ωB97M-V/C-PCM//B3LYP-D4 run on cleavage of the In–As bond by HF in water for the In(OH)2(H2O)-AsH2 cluster model of InAs, with 2 extra explicit water molecules and 1 M etchant, route where the new group first attaches to the metal (remark: this method missed its lab check; the change with temperature is unreliable; the metal has fewer neighbors than in many solids, so may react far more easily than its film; the metal may hold too few waters; ωB97M-V's barriers on metals are below measured ones) finished: log10 of the Eyring rate per bond in s⁻¹ (80 °C, 1 mol/L of etchant) = -4.9